GdCu18In9Ga8O36 [No. 164] by DFT (r2SCAN) → ΔH_f -1.41 eV/atom
AlTiO3 [No. 2] by DFT (r2SCAN) → ΔH_f -3.19 eV/atom
LiCu2Cd4Ga3S10 [C2] by DFT (r2SCAN) → ΔH_f -0.80 eV/atom
double perovskite La2MgGeO6 by DFT (r2SCAN) → ΔH_f -3.12 eV/atom
ScGe2VSe6 [No. 22] by r²SCAN+rVV10 → ΔH_f -0.80 eV/atom
Sr12Ga14O33 [I-4] by hybrid DFT (HSE06) → ΔH_f -2.40 eV/atom
Cu2CdSnS4 [I-4] by r²SCAN+rVV10 → ΔH_f -0.52 eV/atom
Li2CaZr2N4 [No. 166] by DFT (r2SCAN) → ΔH_f -1.51 eV/atom
Ta2NbHg [No. 129] by DFT (r2SCAN) → ΔH_f 0.09 eV/atom
CdSe2 [P-421m] by r²SCAN+rVV10 → ΔH_f -0.40 eV/atom
molybdenum(VI) oxide [No. 100] by r²SCAN+U → ΔH_f -1.87 eV/atom [expt.: MoO3 (orthorhombic MoO3 type, Pnma): formation enthalpy -180.3 kcal/mol, or -1.955 eV/atom (298 K)]
Zr16Au17In15 [No. 217] by DFT (r2SCAN) → ΔH_f -0.58 eV/atom
NaAgScInO4 [P21/m] by DFT (r2SCAN) → ΔH_f -2.16 eV/atom
HfMo [Pm-3m] by DFT (r2SCAN) → ΔH_f 0.06 eV/atom
BaZr12C9O6 [P4/mmm] by DFT (r2SCAN) → ΔH_f -1.78 eV/atom
In3Nb2O4 [No. 164] by r²SCAN+rVV10 → ΔH_f -1.84 eV/atom